Simulation summary

Task: estimate the r²SCAN result for a P–Be defect pair (PIn–BeIn) in indium(III) phosphide (charge -1).
Answer: Q_P (Bader, single atom at r = 1.1 Å from the defect centre) -0.80 e, Q_P (Bader, single atom at r = 2.0 Å from the defect centre) 0.13 e, average net Bader charge of 2 phosphorus atoms at a distance of 3.0 Å from the defect centre -1.03 e, average net Bader charge of 2 phosphorus atoms at a distance of 3.1 Å from the defect centre -0.61 e, average net Bader charge of 2 indium atoms at a distance of 3.4 Å from the defect centre 0.81 e and average net Bader charge of 2 indium atoms at a distance of 3.5 Å from the defect centre 0.81 e

Task: estimate the r²SCAN result for a P–P defect pair (PSi–PSi) in disilicon dinitride oxide [#36] (charge 0, atom: P with 3 N at 1.53 to 1.68 Å and 1 O at 1.58 Å, part of the defect).
Answer: ground-state partial charge on phosphorus from Bader analysis 3.55 e